First-principles data

formula & symmetry & case & theory & remark & result \\
\hline
Cd$_{2}$ORb$_{2}$Se$_{2}$ & C2/m, #12 & antimony-on-selenium substitution (Sb$_{\mathrm{Se}}$), 1-in-8 replacement & r2SCAN+D3(BJ)-ATM & doubtful & total magnetization of the cell 0.333 μ_B; max. atomic spin moment m$_{s}$ 0.103 μ_B \\
Pb$_{2}$Se$_{2}$SnTe & P-3m1, #164 & - & mBEEF & - & calculated largest eigenvalue gap in the neighborhood of the Fermi level 0.451 eV; calculated energy separation between the highest filled and lowest empty states 0.451 eV \\